{"compound": "CdMgCs2As2", "space_group": "No. 115", "method": "r2SCAN+rVV10", "mean electron mass [electron masses]": 0.28}
{"compound": "BiTlLi2Cl6", "space_group": "No. 148", "method": "r2SCAN+rVV10", "mean electron mass [electron masses]": 1.00}
{"compound": "ZrPr2Cs2Se6", "space_group": "No. 12", "method": "r2SCAN+rVV10", "mean electron mass [electron masses]": 0.71}
{"compound": "CdIn2Se4", "space_group": "I-42m", "method": "r2SCAN+rVV10", "mean electron mass [electron masses]": 0.14, "experimental value": "CdIn2Se4 (phase not stated): electron mass 0.15 m_e"}
{"compound": "BaTeO4", "space_group": "No. 14", "method": "r²SCAN", "mean electron mass [electron masses]": 0.61}
{"compound": "Sc2SrS4", "space_group": "No. 63", "method": "r²SCAN", "mean electron mass [electron masses]": 0.61}
{"compound": "SnPb2SrCl8", "space_group": "No. 47", "method": "r2SCAN+rVV10", "mean electron mass [electron masses]": 0.46}
{"compound": "RhZnF5", "space_group": "No. 15", "method": "r²SCAN", "mean electron mass [electron masses]": 1.40}
{"compound": "Li7P3S11", "space_group": "No. 2", "method": "r²SCAN", "mean electron mass [electron masses]": 1.80}
{"compound": "Er2Se3O9", "space_group": "No. 2", "method": "r²SCAN", "mean electron mass [electron masses]": 1.90}
{"compound": "Ta2CuO6", "space_group": "No. 12", "method": "r²SCAN", "mean electron mass [electron masses]": 5.40}
{"compound": "TaU3Rb2O12", "space_group": "No. 12", "method": "r2SCAN+U", "mean electron mass [electron masses]": 35.00}
{"compound": "GaBiCaB2O7", "space_group": "No. 35", "method": "r²SCAN", "mean electron mass [electron masses]": 0.96}
{"compound": "C13H23ClO", "space_group": "No. 4", "method": "r2SCAN+rVV10", "mean electron mass [electron masses]": 2.10}
{"compound": "Ag2CO3", "space_group": "No. 15", "method": "r²SCAN", "mean electron mass [electron masses]": 0.53}
{"compound": "SnNiScLi", "space_group": "No. 216", "method": "r²SCAN", "mean electron mass [electron masses]": 0.98}